First-principles data

compound, case, functional, remark, Hill bulk modulus [GPa], Hill shear modulus [GPa]
"Sc,Mo-codoped polar orthorhombic HfO₂ (Pca2₁) with 6.25% Sc and 3.12% Mo on the cation sites", "unstressed, disorder represented by a single Hf₂₉Sc₂MoO₆₄ quasirandom cell", r2SCAN, not checked against measurements, 204, 112